At the r2SCAN+rVV10 level, the reaction 1/2 N2(g) → N(surface) on N-adsorbed Cu(110) (θ = 5.6 N/nm², initially adsorbate-free surface) (0.72 nm² surface cell) (remark: this method missed its lab check; a rebuilt layer, which a real surface needn't reach) shows a mean reaction energy between zero coverage and this coverage of 0.39 eV and an average reaction energy from 2.8 per nm² to this coverage of 0.19 eV.

According to HSE06//r2SCAN+rVV10, the reaction O(surface) + F2(g) → 2 F(surface) + 1/2 O2(g) on rearranged form of fluorinated rutile TiO2(110), with terminal F and bridging F, after replacing 0.9 O per nm² by 2 F each (1.15 nm² cell) (remark: not checked against measurements; sensitive to the slab's thickness) has a mean reaction energy between zero coverage and this coverage of -4.09 eV.